Calculated properties

amorphous multicomponent oxide with In, Ga and Zn cations in a mole ratio of 3:2:1, O atom (bonded to 4 In; 2.75 Å from the defect) at interstitial H (charge +1; as a hydroxyl; nearest metals Ga at 2.5 Å, In at 2.6 Å, In at 2.8 Å, In at 3.1 Å and In at 3.3 Å); HSE06 on r²SCAN geometries (remark: such values missed their lab check; a learned potential made the glass); NQCC C_Q for ¹⁷O -2.78 MHz
α-quartz SiO2(0001) with a surface F density of 9.7 nm⁻², etch step (*O)SiF3 + H2O(g) → *OH + SiF3(OH)(g) (H2O breaking the last Si-O back bond; once the site has reacted with 1 HF), A_cell = 1.44 nm²; HSE06-D3(BJ)//r²SCAN+rVV10 with a CCSD(T) cluster correction (remark: r2SCAN+rVV10 missed its lab check on barriers); E_act (adsorbed reactants → TS) 1.35 eV; transition-state energy relative to the separated reactants 1.07 eV; energy barrier for the back reaction from the adsorbed product complex 1.34 eV
amorphous multicomponent oxide with In, Ga and Zn cations in a mole ratio of 2:1:3, O atom (bonded to 1 In, 2 Ga and 1 Zn; 3.18 Å from the defect) at interstitial H (charge -1; as a hydroxyl; nearest metals Zn at 2.5 Å, Zn at 2.5 Å, In at 2.7 Å, Ga at 2.7 Å and Zn at 3.2 Å); r2SCAN (remark: such values missed their lab check; a learned potential made the glass; it may ionize in a larger cell; metals trap two of the electrons, and in HSE06 such forms are almost never as stable as charge +1); NQCC C_Q for ¹⁷O -1.39 MHz; quadrupolar asymmetry parameter ηQ 0.64
SiN(C(CH3)(NCH3))(CH3) on the Ni/Si-terminated NiSi(010) surface (axis convention b < a < c); rev-vdW-DF2; smallest bond length between N of the adsorbate and Si of the surface 1.88 angstrom; smallest bond length between Si of the adsorbate and Ni of the surface 2.20 angstrom; shortest bond from adsorbate Si to surface Si 2.35 angstrom; longest C–N bond in the adsorbed species 1.47 angstrom; d_C–C of the adsorbed species 1.50 angstrom; d(N–Si) in the adsorbate 1.83 angstrom
Co substituting for Al at the coincidence θ-CuAl2–TaN interface (Al-terminated CuAl2(001), Ta-terminated WC-type TaN(0001)), 1.08 nm² of interface per solute atom, surface cell ratio 3:15, relative rotation 15°, residual TaN strain 0.1% / -3.7%; r2SCAN (remark: not checked against measurements; an idealized interface, with no sites tried inside the TaN; a lower, rearranged form isn't counted; the host has moments that may be an artifact; the conductor would break within itself first; the fracture surfaces are metastable); EFS^seg, bulk CuAl2 substitutional site to CuAl2 fracture surface (negative if bound) -1.96 eV
the gas-phase dissociative electron attachment e⁻ + TeMe(NEt2) → Te(NEt2) + CH3⁻; B2GP-PLYP-D3(BJ)//ωB97X-D3(BJ) (remark: not checked against measurements); thermochemical onset at 0 K 2.00 eV
F interstitial in amorphous In-Ga-Zn-O (In:Ga:Zn = 1:2:1), site where it relaxes to a fluoride ion in charge state -1, d(F–Zn) = 1.97, 2.10 Å, d(F–Ga) = 1.99 Å, EF = E_CBM, μ_F = ½E(F2); r2SCAN (remark: a learned potential made the glass; not checked against measurements; one site in one model); energy required to form the defect in charge state -1 -3.19 eV
alpha-SnO, complex of Na replacing Sn and Y replacing Sn, in the q = 0 charge state; r2SCAN (remark: such values missed their lab check); initial-state O 1s BE shift vs. the perfect crystal (avg. of 2 atoms, 1.5 Å from defect center) -0.60 eV; average initial-state O 1s core-level shift (CLS, binding-energy scale) from pristine bulk for 2 atoms in the shell 3.1 Å from the defect center, lower in value of the shell's 2 environments -0.54 eV; mean O 1s BE shift vs. defect-free bulk in the initial-state approximation (2 atoms 3.1 Å from the defect centre, higher-valued of 2 groups at this distance) -0.26 eV
zincblende BN, W interstitial, uncharged defects, concentration 1×10^20 cm^-3; r²SCAN + T-matrix and Boltzmann transport (remark: this method missed its lab check); 200 K lattice thermal conductivity 190 W/mK; 400 K lattice thermal conductivity 144 W/mK; 600 K lattice thermal conductivity 140 W/mK
Mo at the coincidence boundary between Cu (111) and Ru (0001), one solute atom per 0.72 nm², with Ru strained -2.7% and -2.7% to fit a 13:12 surface-cell match at 16.1° rotation; RPBE (remark: not checked against measurements; an idealized interface, with no sites tried inside the Ru); min E_seg vs. substitutional solute in bulk Cu (E_seg < 0: segregation favored) -1.25 eV
polar Pca2_1 Hf0.5Zr0.5O2(001) slab between the (110) faces of two tungsten electrodes shorted together, N = 8 cation planes, ordered solid solution, bcc W coherently strained to the film, abrupt single-domain slab, polarization measured from cubic Fm-3m fluorite, P along bottom→top, one H atom inserted between cation planes 6 and 7 from the bottom, one H per 79 Å² in-plane, neutral cell, planes indexed from the interface the polarization points away from; r²SCAN+rVV10 (remark: not checked against measurements); N(EF) in cation plane 1 0.10 per eV per cation; N(EF) in cation plane 2 0.0060 per eV per cation; N(EF) in cation plane 3 0.00032 per eV per cation; N(EF) in cation plane 4 2.7e-05 per eV per cation; N(EF) in cation plane 5 5.5e-05 per eV per cation; N(EF) in cation plane 6 0.00068 per eV per cation
reaction ZrCp2Cl2* + H* → ZrCpCl2* + CpH* on Al-terminated D023-ZrAl3(110); harmonic transition-state theory on r²SCAN+rVV10//rev-vdW-DF2 (remark: the same calculation in rev-vdW-DF2 missed its lab check on barriers; a lower path, on which other bonds change too, may exist; only an estimate, as no saddle converged); 200 °C forward rate constant per site at unit coverages, log10(k/s⁻¹) -5.1; 300 °C forward rate constant per site at unit coverages, log10(k/s⁻¹) -2.0; 400 °C forward rate constant per site at unit coverages, log10(k/s⁻¹) 0.3; log10(k_rev/s⁻¹) at 300 °C, per site at unit coverages -3.3
o-phase Hf0.5Zr0.5O2(100) on an amorphous SiO2 layer, Hf atom (bonded to 6 O at 2.08 to 2.19 Å; 2.2 Å from the defect's centre; 3.5 Å into the orthorhombic Hf0.5Zr0.5O2 from the interface) at an O vacancy (charge +1; spin moment 1 μB; 4.5 Å into the orthorhombic Hf0.5Zr0.5O2 from the interface) in a stack; r²SCAN ΔSCF on HSE06 geometries (remark: atoms' shifts narrowly missed their lab check; one small model of the interface; the alloy is an ordered stand-in; the mean of any spin-split line; includes a move of the unpaired electrons, which photoemission may not show; the frozen core made Hf's shifts 21% too large in test molecules); Hf 4f BE shift with respect to the mean line of pristine o-Hf0.5Zr0.5O2 -0.01 eV
SiH2Cl on Si-terminated tetragonal MoSi2(112) with 8.1 preadsorbed Cl atoms per nm², slab cell with a surface area of 1.24 nm²; rev-vdW-DF2 (remark: the surface itself rearranges; the layer rearranges into a higher form than its reference, and a lower one may exist; the layer has a lower arrangement that the search missed; may include a further rebuilding of the surface); net charge of the adsorbed species by Bader analysis 0.08 e; work function shift upon adsorption -0.14 eV; largest harmonic frequency of the adsorbed species 2186 cm-1
3C-GaP, Li replacing Ga, charge -1, spin 1/2, about C3v symmetry, nucleus: P with 3 Ga at 2.34 Å and 1 Li at 2.54 Å, with the most spin; PBEsol on HSE06 geometries (remark: the isotropic part lacks core polarization; in a test radical the isotropic part was over 25% off the all-electron value); isotropic hfcc a(³¹P) 89.3 MHz; ³¹P anisotropic hyperfine coupling constant b (A∥ = a + 2b) 92.7 MHz
α-Al2O3 (0001) (hydroxylated, bridging OH: 15.3 nm⁻²), Si atom (in a molecule with no bond to the surface; bonded to 4 O) of intact adsorbed Si(OEt)4, surface coverage 0.73 nm⁻²; r²SCAN ΔSCF on r²SCAN+rVV10 geometries (remark: its lab check passed, but had no case like this); Si 2p3/2 core ionization energy (relative to the vacuum level of the surface with no adsorbate, calibrated using one experimental peak) 107.05 eV
(110)-oriented copper with 8.4 × 10¹⁴ chlorine atoms/cm² added to its bare surface, recoil ejection of Cu from the surface, surface-normal outward recoil, Cu with 7 Cu-Cu / 2 Cu-Cl bonds to the surface, 1.82 Å below the topmost atom, lateral cell 0.72 nm², 0 K; r2SCAN; ⟨d(Cu-Cu)⟩ to the surface before the kick 2.53 angstrom; mean length of its Cu-Cl bonds to the surface before the kick 2.33 angstrom; Bader charge on the kicked Cu atom before the kick 0.30 e; pre-recoil average Bader net charge of the chlorine atoms bonded to it -0.51 e; pre-recoil average Bader net charge of the copper atoms bonded to it 0.12 e
Ti3SiC2 [P6_3/mmc], Au diffusion by exchange with a vacancy, replacing silicon, with a silicon-site vacancy as its partner; optB86b-vdW on r²SCAN geometries (remark: the same calculation in r2SCAN missed its lab check; diffusion in real samples may be far faster); Ea for diffusion, equilibrium cv, vs. bulk Si 2.91 eV
reaction Hf(N(CH3)2)Cp(NH)* + H* → HfCp(NH)* + HN(CH3)2* on Hf/N-terminated HfN(100); harmonic transition-state theory on RPBE//rev-vdW-DF2; log10(k_rev/s⁻¹) at 300 °C, per site at unit coverages 7.3
single interstitial Rh atom in a-Ta3N5, +1 charge state, Fermi level at the middle of the gap, averaged over supercells using the most stable site in each; r²SCAN+rVV10 on r²SCAN geometries (remark: not checked against measurements; a learned potential made the glass); insertion energy relative to bulk Rh -0.37 eV; solution energy referenced to the isolated Rh atom -6.15 eV
monoclinic ZrO2 [P2_1/c], native Zr interstitial, M_tot = 0 μ_B at q = +2, M_tot = 1 μ_B at q = +1; r2SCAN (remark: a lower electronic state was found; such values missed their lab check); E_rel (q = +2, from the q = +1 geometry) 0.70 eV; electron–phonon coupling strength (Huang–Rhys factor) in charge state +2, from the geometry of charge state +1 17; effective harmonic phonon energy of the q = +2 potential energy curve in the +2/+1 configuration coordinate diagram 31 meV; E_rel (q = +1, from the q = +2 geometry) 0.67 eV; electron–phonon coupling strength (Huang–Rhys factor) in charge state +1, from the geometry of charge state +2 16; effective harmonic phonon energy of the q = +1 potential energy curve in the +2/+1 configuration coordinate diagram 30 meV
In-Ga-O in the amorphous phase (In:Ga at. ratio 3:1), O atom (bonded to 4 In; 2.77 Å from the defect) at an O vacancy (charge 0; the missing O was bonded to 4 In; nearest metals In at 1.8 Å, In at 2.0 Å, In at 2.4 Å, In at 2.6 Å and In at 3.3 Å); r2SCAN (remark: not checked against measurements; a learned potential made the glass; it may ionize in a larger cell; with the core hole its sign may differ); initial-state O 1s core-level shift (CLS) from the mean O binding energy in the defect-free film -0.05 eV; initial-state ΔBE(O 1s) vs. the same atom without the defect 0.24 eV
Ta4N5 [I4/m], interstitial Hf (Hf_i) diffusion; optB86b-vdW on r²SCAN geometries (remark: not checked against measurements); Em along [001] 5.59 eV; upper limit on the migration energy for diffusion in all three dimensions 5.59 eV; dissolution energy of Hf at the rate-limiting saddle point (reference: bulk hafnium) 4.64 eV
the aqueous cleavage of the Nb-O bond of NbO(OH)2-ONbO(OH)2 (a cluster model of Nb2O5) by H2O2 (keeping its O-O bond), 3 further explicit waters, etchant at 1 mol/L, a path on which the metal first binds the new group; LC-ωPBE-D3(BJ)/SMD//B3LYP-D4 (remark: this method missed its lab check; includes the metal's uptake of water; the metal may hold too few waters; forms with a further bridge, which can be much lower, were left out); ΔG(separated reactants → reactant complex) at 25 °C -16.6 kJ mol⁻¹; relative Gibbs energy ΔG of INT2 (bond uncleaved, incoming non-water group bound to the metal, 25 °C, separated reactants as zero) -18.6 kJ mol⁻¹; Gibbs free energy of TS3 (H transfer) relative to the separated reactants at 25 °C -16.5 kJ mol⁻¹
the reaction Mo((CH3)3CN)2Cl* + Al(CH3)3Cl* → Mo((CH3)3CN)2(CH3)Cl* + Al(CH3)2Cl* on Mo(110); harmonic transition-state theory on optB88-vdW//rev-vdW-DF2 (remark: the same calculation in rev-vdW-DF2 missed its lab check on barriers; a pose with a barely broken bond is lower; the path may rise further; a lower minimum lies just before the saddle; only an estimate, as no saddle converged; further bonds break past the saddle); 200 °C forward rate constant per site at unit coverages, log10(k/s⁻¹) 5.8; 300 °C forward rate constant per site at unit coverages, log10(k/s⁻¹) 6.5; 400 °C forward rate constant per site at unit coverages, log10(k/s⁻¹) 7.1
cubic zinc-blende AlN with 4.17% of the cations substituted by Be and 4.17% by Sn, stress-free, Al44Be2Sn2N48 SQS supercell, one configuration; r²SCAN+rVV10; cell volume divided by the number of cation sites 20.94 Å3
beta-Ga2O3 [C2/m], Li replacing Ga, charge 0, spin 1, on the Ga site with 4 O at a mean 1.84 Å, about C1 symmetry, nucleus: O with 2 Ga at 1.89 to 2.01 Å and 1 Li at 1.94 Å, 2.98 Å from the atom with the most spin; DD-PBE0 on HSE06 geometries; isotropic part of the ¹⁷O hyperfine tensor -30.0 MHz; uniaxial hyperfine constant b of the oxygen-17 nucleus (A∥ = a + 2b) -64.2 MHz; ¹⁷O quadrupole coupling constant -12.8 MHz; local spin population from Voronoi analysis 0.844 electrons
third intermediate in the aqueous cleavage of the Si-O bond of Si(OH)3-OAs(OH)2 (a cluster model of arsenic-doped oxide) by HF with HCl, 3 further explicit waters, etchant at 1 mol/L, its parts already together, associative path; at this point: adduct; B3LYP-D4/C-PCM; Si–O distance to the leaving group 1.851 angstrom; new Si–F bond length 1.704 angstrom; ∠(new ligand–central atom–leaving group) 178 deg
gaseous InCl2(iPr-amd), name: dichloro(N,N'-diisopropylacetamidinato)indium; binary-encounter-Bethe (BEB) theory on Hartree-Fock orbitals with an ωB97M-V threshold (remark: not checked against measurements); electron impact energy at maximum σ_ion 78 eV
all-amorphous Al2O3-on-InGaZnO4 stack, O atom (bonded to 1 Zn at 1.94 Å, 1 Ga at 1.99 Å and 1 In at 2.10 Å; 2.8 Å from the defect's centre; 6.6 Å into the amorphous InGaZnO4 from the other interface) at an O vacancy with added 2 H (charge +4; 6.3 Å into the amorphous InGaZnO4 from the interface) in a stack; PBEsol ΔSCF on HSE06 geometries (remark: atoms' shifts narrowly missed their lab check; one small model of the interface; includes a wider rearrangement of the stack; an unsure alignment; the passivant doesn't stay bonded at the defect); O 1s binding energy shift relative to the average inside the defect-free amorphous InGaZnO4 0.70 eV; initial-state O 1s CLS vs. the mean line of the defect-free a-InGaZnO4 interior 0.80 eV; total minus initial-state O 1s BE shift, both measured from the mean line inside the amorphous InGaZnO4 with the defect absent -0.10 eV
amorphous InGaZnO4, Ga atom (bonded to 5 O; 3.87 Å from the defect) at an O vacancy holding one H (charge -1; as H on metal; the missing O was bonded to 3 In; nearest metals In at 1.7 Å, In at 1.8 Å, In at 2.2 Å, Zn at 3.1 Å and In at 3.2 Å); r2SCAN (remark: not checked against measurements; a learned potential made the glass; it may ionize in a larger cell; metals trap two of the electrons, and in HSE06 such forms are almost never as stable as charge +1; without the cell's charged background, about 0.2 eV higher per unit of positive charge; with the core hole its sign may differ); initial-state Ga 1s core-level shift (CLS) from the mean Ga binding energy in the defect-free film 0.04 eV; initial-state ΔBE(Ga 1s) vs. the same atom without the defect 0.04 eV
In_Hf defect near the interface between amorphous HfO2 and the amorphous InGaZnO4 beneath it, interface 1, depth 5.7 Å into a-HfO2, 7 oxygen neighbors; HSE06 (remark: one site in one model; a metastable level; this method missed its lab check); thermodynamic transition level ε(0/-1) relative to the valence band maximum of amorphous InGaZnO4 1.13 eV; trap depth below the conduction band of amorphous InGaZnO4, 0/-1 transition 1.50 eV; thermodynamic transition level ε(0/-1) relative to the valence band maximum of amorphous HfO2 0.71 eV; trap depth below the conduction band of amorphous HfO2, 0/-1 transition 4.84 eV